DFT results

Calculations on C<sub>4</sub>H<sub>12</sub>N<sub>2</sub>O<sub>6</sub>V<sub>2</sub> [P2<sub>1</sub>/c, no. 14] with r²SCAN+U+rVV10 shifted to the HSE06 gap yield a static refractive index n(0) of 1.80, an electronic contribution to the dielectric constant of 3.24, an index of refraction at 589 nm of 1.84, a static electronic birefringence of 0.109, a birefringence value (Δn) at λ = 589 nm of 0.118 and an Abbe number V<sub>d</sub> of 32.

Calculations on AgAlO<sub>2</sub> [R3m, no. 160] with r²SCAN shifted to the HSE06 gap yield a static refractive index n(0) of 2.15, an electronic contribution to the dielectric constant of 4.62, an index of refraction at 589 nm of 2.23, a static electronic birefringence of 0.103, a birefringence value (Δn) at λ = 589 nm of 0.139 and an Abbe number V<sub>d</sub> of 17.